cubic Si<sub>2</sub>O<sub>3</sub>Cl<sub>2</sub> (#199) by HSE06 with spin-orbit coupling where it matters, at 300 K → density-of-states mass of the electrons in HSE06 0.52 mₑ
orthorhombic LiGa<sub>3</sub>O<sub>2</sub>N<sub>2</sub> (#26) by DFT (r2SCAN) (remark: no self-trapped carrier was found) → hole self-trapping energy 0.00 eV
monoclinic K<sub>9</sub>Sc<sub>6</sub>Sb<sub>7</sub>Se<sub>24</sub>(001) surface (#12) by r2SCAN+rVV10 → surface energy 0.2 J/m2
Ag4TiSnS6 (P3) by r2SCAN+rVV10 → density 5.36 g/cm³, energy above competing phases 31 meV/atom, cohesive energy 3.84 eV/atom
BSe (C2/m) by vdW-DF-cx → volume 17 Å³/atom
tetragonal Sc<sub>15</sub>N<sub>17</sub>(001) surface (#123) by r2SCAN+rVV10 → surface energy 0.3 J/m2
orthorhombic K<sub>2</sub>Li<sub>2</sub>BaNiAs<sub>2</sub>S<sub>2</sub> (#51) by DFT (r2SCAN) → volume 24 Å³/atom
triclinic LaSc(BO<sub>3</sub>)<sub>2</sub> (#2) by DFT (r2SCAN) → magnetic moment 0.0 μB/atom
triclinic SrMn<sub>3</sub>InAl<sub>7</sub>Te<sub>16</sub> (#1) by hybrid DFT (HSE06) → formation energy -0.7 eV/atom
monoclinic Pb<sub>2</sub>UO<sub>5</sub> (#15) by HSE06+D3 → calculated least direct gap 3.19 eV, density 9.42 g/cm³
Co2FeAl (P4/mmm), (111) surface by DFT (r2SCAN) → work function 4.8 eV
orthorhombic Ti<sub>2</sub>Ir<sub>3</sub>O<sub>10</sub> (#65) by DFT (r2SCAN) → magnetic moment 0.0 μB/atom
cubic Mn<sub>3</sub>CdB (#221) by DFT (r2SCAN) → density 6.71 g/cm³, cohesive energy 3.44 eV/atom, states at Fermi level 0.264 per eV per atom
AcAsS (P21/m), (201) surface by DFT (r2SCAN) → surface energy 0.7 J/m2
cubic Ni<sub>7</sub>Al (#225) by DFT (r2SCAN) → formation energy -0.2 eV/atom
tetragonal KSrCa<sub>3</sub>Co<sub>8</sub>GaGe<sub>7</sub> (#107) by r2SCAN+rVV10 (remark: the magnetic order is undecided) → magnetic moment 0.0 μB/atom
orthorhombic MgAl<sub>2</sub>As<sub>2</sub>Te (#36) by hybrid DFT (HSE06) → calculated band gap 2.7 eV
Ba7Ga6C36 (P-62m) by DFT (r2SCAN) → shear modulus 63 GPa, Young's modulus 156 GPa
trigonal Sc<sub>2</sub>Ge<sub>3</sub>Br<sub>12</sub> (#147) by r2SCAN+rVV10 → formation energy -1.2 eV/atom
Li3Ga5N6 (Cm) by hybrid DFT (HSE06) → volume 10 Å³/atom
orthorhombic HfCoH<sub>2</sub> (#63) by DFT (r2SCAN) → formation energy -0.4 eV/atom
cubic LuNi (#221), elements: metals by DFT (r2SCAN) → energy of the cheapest swap of two unlike atoms 2.73 eV
trigonal Ti<sub>11</sub>Mo<sub>5</sub>N<sub>15</sub> (#156) by DFT (r2SCAN) → magnetic moment 0.0 μB/atom
C14 YMg<sub>2</sub> (#194), interstitial H atom (H<sub>i</sub>) by DFT (r2SCAN) → change of the cell's net moment with one H atom added 0.00 μB